Simulation summary

Formula & Symmetry & System & Functional & Remark & Result \\
\hline
aqueous equilibrium [Mn(OH)3(H2O)2]⁻ ⇌ [Mn(OH)4]²⁻ + H2O + H⁺ & - & - & PBE0-D3(BJ)/SMD//B3LYP-D4 with 12 explicit outer waters & the same calculation in ωB97M-V/SMD missed its lab check; the method's mean absolute error on like measurements is 2.2 log units & pKa at 25 °C 11.3 \\
single Zr atom on freestanding monolayer h-BN with one N vacancy & - & - & r²SCAN+rVV10 & this method missed its lab check & energy relative to the free atom (at the transition state for passing through) -0.56 eV; energy relative to bulk Zr (at the transition state for passing through) 5.40 eV; energy relative to an adatom on the pristine sheet (at the transition state for passing through) 0.46 eV \\
β-Si3N4 & - & Mg_Si-C_Si pair, charge -2, C1 symmetry, local vibrational mode: the 2nd highest of 3 found about its light atoms & r²SCAN & further local modes may be missing & share of the mode's kinetic energy (on the defect's C) 0.24; share of the mode's kinetic energy (on a nearby N, the highest in share of 3 such) 0.16; share of the mode's kinetic energy (on a nearby N, the 2nd highest in share of 3 such) 0.13; share of the mode's kinetic energy (on an N 1.41 Å from the defect's C) 0.07; share of the mode's kinetic energy (on a nearby N, the 3rd highest in share of 3 such) 0.06; share of the mode's kinetic energy (on an N 1.42 Å from the defect's C) 0.04 \\
monoclinic HfO2 & P21/c & vanadium (V, which isn't a vacancy) on Hf's site, in its lowest form at each charge & HSE & not checked against measurements & transition level above valence band (+1/0) 1.59 eV; pressure coefficient of the transition level's height above the valence band (+1/0) -12 meV/GPa; pressure coefficient of the transition level's depth below the conduction band (+1/0) 13 meV/GPa \\
isolated neutral V–Te atom pair & - & lowest state found, referenced to the free atoms & scalar-relativistic MP2 & not checked against measurements & interaction energy (0.9 Å apart) 257.3 eV; interaction energy (1 Å apart) 171.2 eV; interaction energy (1.1 Å apart) 113.1 eV; interaction energy (1.2 Å apart) 73.65 eV; interaction energy (1.3 Å apart) 48.38 eV; interaction energy (1.4 Å apart) 31.34 eV \\
(2×1) Si(100) with Cl on every dimer atom, one each & - & etch step (*Ge)(*Si)(*SiCl)SiCl → the surface without it + SiCl2(g) (SiCl2 leaving, with its neighbour's Cl; Ge in place of one of the site's Si neighbours), periodic surface cell, 1.18 nm² in area & HSE06-D3(BJ)//r²SCAN+rVV10 & not checked against measurements; for the first to leave a perfect terrace & reaction energy (to the adsorbed products, before desorption) 4.83 eV \\
gas-phase dissociative electron attachment e⁻ + ZnH(OtBu) → Zn(OtBu) + H⁻ & - & - & ωB97M-V//ωB97X-D3(BJ) & not checked against measurements & thermochemical threshold energy at 0 K 2.73 eV \\
bare Mo(110) & - & surface Mo atom (bonded to 10 Mo, and to 2 C and Ru of the adsorbate; 0.1 Å below the adsorbate-free surface's top heavy atom) beside intact adsorbed tricarbonyl(2,3-dimethylbutadiene)ruthenium, coverage 0.89 per nm² & r²SCAN on r²SCAN+rVV10 geometries & at best metastable, as a reacted form is lower & Bader charge of Mo (ground state) 0.33 e; Bader charge of Mo (with the core hole, counting its charge) -0.14 e \\
SiClCH2CHCH2(a) → SiCH2CHCH2(a) + Cl(a) on NiSi(111)-Ni/Si & - & - & harmonic transition-state theory on RPBE//rev-vdW-DF2 & the surface itself rearranges & log10 of the forward rate constant in s⁻¹ (200 °C) 9.0; log10 of the forward rate constant in s⁻¹ (300 °C) 9.7; log10 of the forward rate constant in s⁻¹ (400 °C) 10.1 \\
polar orthorhombic (Pca21) ZrO2 & - & (111) film at +2% biaxial strain & HSE06 on r²SCAN+rVV10 geometries & not checked against measurements & theoretical band gap 5.5 eV \\
atomic Cl adlayer on Ru(0001) & - & slab area 1.02 × 10⁻¹⁴ cm² per cell & rev-vdW-DF2 & - & mean formation energy per adsorbate (1.0 per nm², against Cl2(g)) -2.61 eV; mean formation energy per adsorbate (2.9 per nm², against Cl2(g)) -2.62 eV; mean formation energy per adsorbate (3.9 per nm², against Cl2(g)) -2.62 eV; mean formation energy per adsorbate (5.9 per nm², against Cl2(g)) -2.53 eV; mean formation energy per adsorbate (6.9 per nm², against Cl2(g)) -2.45 eV; mean formation energy per adsorbate (7.9 per nm², against Cl2(g)) -2.33 eV \\
transition state in the aqueous cleavage of the Si-Cl bond of Si(OSiH3)(OH)2-Cl (a cluster model of SiO2 with leftover Cl) by water & - & 3 further explicit waters, in pure water, direct path with no adduct; at this point: Si-O forms, Si-Cl breaks and H transfer & B3LYP-D4/C-PCM & - & Si-Cl distance (bond to the leaving group) 2.163 Å; magnitude of the imaginary frequency 164 cm-1; Si-O distance (forming bond) 2.388 Å; angle between the forming bond and the bond to the leaving group 177 degrees \\
α-quartz SiO2(10-10) with 7.6 vicinal silanols per nm² & - & reaction O-H* + HfCl4 → O-HfCl3* + HCl (first ligand exchange), slab model with a 1.31 nm² lateral cell & r²SCAN+rVV10 & - & Bader charge of the reacting Hf atom at the transition state 2.48 e; Bader charge of the reacting Cl atom at the transition state -0.35 e \\
oxidative addition Rh(CH2CHCH2)(CO)2(g) + SiH2Cl2(g) → RhH(CH2CHCH2)(SiHCl2)(CO)2(g) & - & - & ωB97M-V//ωB97X-D3(BJ) & this method missed its lab check on activation energies; part of the path wasn't followed, so the barrier may be higher; a lower saddle may exist & activation enthalpy at 298 K (from separated reactants, singlet path) -1.4 kJ/mol \\
InGaZnO4 quenched into the amorphous state at 270 K ps⁻¹ & - & metal atom (of those within 4 Å) whose 1s level changes most at an O vacancy (charge +2) & LAK ΔSCF on r²SCAN geometries & not checked against measurements; a learned potential made the glass; without the cell's charged background, about 0.2 eV higher per unit of positive charge; some sites aren't minima in HSE06; some sites include a lasting rearrangement of the glass & core-level In 3d binding-energy shift (relative to its element's mean in the defect-free film, mean over 13 sites where that is In) 0.44 eV; core-level In 3d binding-energy shift (relative to its element's mean in the defect-free film, lowest of 13 sites where that is In) 0.04 eV; core-level In 3d binding-energy shift (relative to its element's mean in the defect-free film, highest of 13 sites where that is In) 0.83 eV; core-level In 3d binding-energy shift (relative to its element's mean in the defect-free film, mean over the 4 sites where it's bonded to 4 O) 0.59 eV; core-level In 3d binding-energy shift (relative to its element's mean in the defect-free film, mean over the 7 sites where it's bonded to 5 O) 0.34 eV \\
SiH2Cl2 on chlorinated rutile TiO2(110) (2.6 terminal Cl and 2.6 bridging Cl per nm²) & - & coverage 0.87 × 10¹⁴ cm⁻², molecular state & r²SCAN+rVV10 & at best metastable, as a reacted form is lower in r2SCAN+rVV10 & deformation energy of the surface 0.07 eV; deformation energy of the adsorbate 0.01 eV; interaction energy of the deformed adsorbate and surface -0.80 eV; nonlocal dispersion term of the adsorption energy -0.41 eV; zero-point energy change on adsorption 0.03 eV; highest harmonic wavenumber of the adsorbate 2320 cm-1 \\